| Compound | System | Theory | Remark | ΔE of reaction with adsorbates at infinite separation [eV] |
|---|---|---|---|---|
| *CH2C(O)CHC(CH2)O + *O → *CH2C(O)CHC(CH)O + *OH on Ru(10-11) | - | optB88-vdW//rev-vdW-DF2 | not checked against measurements | 0.83 |
| c-C5(ads) → CCCCC(ads) on Mo(321) | ring-C5: a ring of bare carbon atoms | optB88-vdW//rev-vdW-DF2 | not checked against measurements | -1.90 |